Simulation summary

| Crystal | System | Method | Remark | Enthalpy at 298 K relative to the separated reactants [kJ/mol] |
|---|---|---|---|---|
| the reactant complex of the gas-phase ligand exchange CoCl2 + SiH(CH3)3 → CoHCl + SiCl(CH3)3 | quartet | PBE0-D3(BJ)//ωB97X-D3(BJ) | not checked against measurements | -60.9 |
| intermediate of the gas-phase ligand swap MoCl5 + Al(N(CH3)2)3 → Mo(N(CH3)2)Cl4 + Al(N(CH3)2)2Cl | spin doublet, holding both the reactant bond and the product bond | ωB97M-V//ωB97X-D3(BJ) (ωB97X-V for some structures) | not checked against measurements | -154.0 |